Calculated properties

CsSr2GaO4 [Cmcm]
functional: r²SCAN shifted to the HSE06 gap
real part of the refractive index for E ∥ a at 589 nm: 1.85
n (E ∥ b, λ = 589 nm): 1.83
refractive index n_c at 589 nm: 1.84

Na2Cu(OH)4 [Pna21]
functional: r²SCAN shifted to the HSE06 gap
real part of the refractive index for E ∥ a at 589 nm: 1.66
n (E ∥ b, λ = 589 nm): 1.66
refractive index n_c at 589 nm: 1.65

Cs3Tl(SO4)2 [P-3m1]
functional: r²SCAN shifted to the HSE06 gap + SOC
ordinary index n_o at 589 nm (E ⊥ c): 1.68
refractive index n_c at 589 nm: 1.69

PbY2Br2 [R-3m]
functional: r²SCAN+rVV10 shifted to the HSE06 gap
ordinary index n_o at 589 nm (E ⊥ c): 1.54
refractive index n_c at 589 nm: 3.54

Na2Th(PO4)2 [C2/c]
functional: r²SCAN shifted to the HSE06 gap
principal refractive index at 589 nm (17° from a): 1.69
refractive index at 589 nm at 38° to the c axis: 1.70
n (E ∥ b, λ = 589 nm): 1.70

Tl3La2UTe6 [C2/m]
functional: r²SCAN+rVV10 shifted to the HSE06 gap
refractive index at 589 nm in a direction 41° from the b axis: 2.89
principal refractive index at 589 nm (41° from a): 2.94
refractive index n for 589 nm light polarised normal to (001): 3.18

Na2HgNiF7 [Imma]
functional: r²SCAN+U shifted to the HSE06 gap
real part of the refractive index for E ∥ a at 589 nm: 1.54
n (E ∥ b, λ = 589 nm): 1.64
refractive index n_c at 589 nm: 1.64

BaAgCd2F8 [P-1]
functional: r²SCAN shifted to the HSE06 gap
principal refractive index at 589 nm (52° from a): 1.56
refractive index at 589 nm at 40° to the c axis: 1.66
refractive index at 589 nm in a direction 38° from the b axis: 1.71